Simulation summary

r2SCAN ΔSCF gives an O atom (neighbours Ga at 1.87 Å (which has 4 O), Zn at 1.89 Å (3 O), Zn at 2.06 Å (4 O), Zn at 2.12 Å (4 O); 3.26 Å from the defect) at an O vacancy (charge +2; the missing O was bonded to 2 Ga and 2 Zn; nearest metals Zn at 1.8 Å, Zn at 2.5 Å, Ga at 2.5 Å, Ga at 2.6 Å and Zn at 3.5 Å) in a-InGaZnO$_{4}$ at a low density of 5.24 g/cm³ (remark: not checked against measurements; a learned potential made the glass; includes a lasting rearrangement of the glass; without the cell's charged background, about 0.2 eV higher per unit of positive charge) a XPS chemical shift ΔE$_{b}$ of the O 1s level relative to its mean in the defect-free film of 0.08 eV.